Simulation summary

MnS6F2 (space group C2/m, no. 12), nanosheet, number of layers: 1
functional: PBEsol+SOC
remark: not the ground state
magnetic moment: 0.6 μB per atom

Cr2FeAl (space group F-43m, no. 216), (1 1 0) surface, film 8.0 angstroms in thickness
functional: WC
remark: doubtful: it includes the strain energy of another functional's geometry
surface energy: 2.6 J/m²

Ba2CuF6 (space group Cmce), neutral F vacancy (5-fold site), 36-atom cell, from the pure elements
functional: r2SCAN meta-GGA
formation energy: 4.1 eV

BaPtTe (space group P63/mmc), (11-20) surface, 6.9 Å film
functional: HSE12
electron affinity: 2.7 eV

Ag3Pd2Sn (space group C2)
functional: AM05
density of states within about 0.4 eV of the Fermi level: 0.369 states/eV per atom

Ba4Mo2S5O3 (space group C2/m, no. 12)
functional: PBEsol+DMFT
largest lasting moment of a d shell in the paramagnet: 1.242 μB
largest instantaneous moment of a d shell: 2.066 μB
mass enhancement of the quasiparticles: 2.354

Ba6PtNi (space group P-31c, no. 163), cobalt atom occupying a platinum lattice site (Co_Pt), 1-in-4 replacement
functional: SCAN+rVV10
remark: doubtful: it includes the strain energy of another functional's geometry
substitution energy: 3.8 eV

YAgSSe (space group P21), (100) surface, 12.5 Å film
functional: DFT-LDA
theoretical band gap: 1.5 eV

InGaAlP3 (space group Cc, no. 9)
functional: r2SCAN meta-GGA
formation energy: -0.5 eV per atom

AuInTe2 (space group I-42m), (001) surface, 6.9 Å film
functional: DFT-LDA
electron affinity: 4.5 eV

TiIrCoGe (space group I-4m2, no. 119), (1 0 0) surface, film 9.6 angstroms in thickness
functional: SevenNet-l3i5 (machine-learned potential)
surface energy: 1.6 J/m²

TiGeN2O (space group Cc, no. 9), (0 1 0) surface, film 6.0 angstroms in thickness
functional: MACE-MPA-0+D3(BJ) (machine-learned potential)
surface energy: 1.4 J/m²

Ti2Ru3Sb2 (space group R3m)
functional: r2SCAN meta-GGA
formation energy: -0.7 eV per atom

Y4ScAs5 (space group I4/m, no. 87), (1 0 0) surface, film 9.0 angstroms in thickness
functional: HLE17
ionization energy: 4.9 eV

mercury sulfide (space group P4_2/mnm, no. 136), (1 0 1) surface, film 14.4 angstroms in thickness
functional: HSE06 hybrid DFT
theoretical smallest direct gap: 2.965 eV
measured: bulk HgS (α (cinnabar, hexagonal), P3121): band gap 2.0 eV

TiMo3Se2Te6 (space group P3m1, no. 156), chlorine atom occupying a tellurium lattice site (Cl_Te) (site 1 of 6), 1-in-18 replacement
functional: r2SCAN meta-GGA
remark: doubtful: it includes the strain energy of another functional's geometry
substitution energy: 0.1 eV

Sb2AsS2 (space group C2/m, no. 12), tungsten atom occupying an arsenic lattice site (W_As), 1-in-6 replacement
functional: r2SCAN+D3(BJ)
lattice constant a: 10.67 Å
lattice constant b: 3.922 Å
lattice constant c: 12.38 Å
mean distance from the doped site to its 3 nearest neighbours: 2.559 Å
change in volume per atom: -2.586 %

CoI3 (space group C2/m, no. 12), tellurium atom occupying an iodine lattice site (Te_I) (site 1 of 2), 1-in-24 replacement
functional: DFT-LDA
net spin moment of the cell: 1 μB
largest spin moment on one atom: 0.179 μB

double perovskite barium ytterbium niobate, fluorine atom occupying an oxygen lattice site (F_O), 1-in-18 replacement
functional: DFT (PBEsol)
remark: 4f levels left out
theoretical widest gap near the Fermi level: 3.077 eV
theoretical gap between filled and empty levels: 0.000 eV

SrGeN2 (space group P2_1/c, no. 14)
functional: HSE06 hybrid DFT
shortest distance between two atoms: 1.825 Å

CoNi3 (space group Imm2, no. 44)
functional: DFT-LDA
theoretical band gap: 0.0 eV

Cs2TaClBr5 (space group I4mm), Bi substituting for Ta, 1 in 4
functional: optB86b-vdW
density of states within about 0.4 eV of the Fermi level: 0.623 states/eV per atom

Ir3WO8 (space group Immm, no. 71)
functional: PET-OMat-S (machine-learned potential)
bulk modulus: 254 GPa

nickel monosilicide (space group Pmmn, no. 59), zinc atom occupying a silicon lattice site (Zn_Si), 1-in-16 replacement
functional: SG4
density of states within about 0.4 eV of the Fermi level: 0.238 states/eV per atom

hcp Co (space group P63/mmc), Ti substituting for Co, 6.25% Ti
functional: vdW-DF2
remark: doubtful
density of states within about 0.4 eV of the Fermi level: 1.188 states/eV per atom
spin polarisation near the Fermi level: -27.15 %
net spin moment of the cell: 19.56 μB
largest spin moment on one atom: 1.442 μB

CaAuF4 (space group I4/mcm, no. 140), neutral missing fluorine atom (v_F), 24-atom simulation cell
functional: r2SCAN meta-GGA
mean outward shift of the defect site's first shell of neighbours: -0.136 Å
largest shift of a host atom: 0.619 Å

TiPdGe (space group P-62m, no. 189), lead atom occupying a palladium lattice site (Pb_Pd), 1-in-9 replacement
functional: DFT (PBEsol)
density of states within about 0.4 eV of the Fermi level: 0.712 states/eV per atom

RhCu4Zn5 (space group P4/mmm), (101) surface, 5.8 Å film
functional: HSE06 hybrid DFT
remark: doubtful: it includes the strain energy of another functional's geometry
surface energy: 1.5 J/m²

Zr2AlSi2 (space group C2/c, no. 15), (0 1 0) surface, film 10.4 angstroms in thickness
functional: HSE06 hybrid DFT
density of states within about 0.2 eV of the Fermi level: 0.345 states/eV per atom

chromia, film with its surfaces parallel to the (010) planes, ~8 Å thick
functional: r2SCAN meta-GGA
remark: not the ground state
magnetic moment: 1.2 μB per atom

RhPtNiAl3 (space group P4mm, no. 99), neutral aluminum antisite on the platinum site (Al_Pt), 24-atom simulation cell
functional: r2SCAN+SOC
density of states within about 0.4 eV of the Fermi level: 0.341 states/eV per atom

InAlS2 (space group C2), (100) surface, 10.0 Å film
functional: PET-OMat-S (machine-learned potential)
surface energy: 0.1 J/m²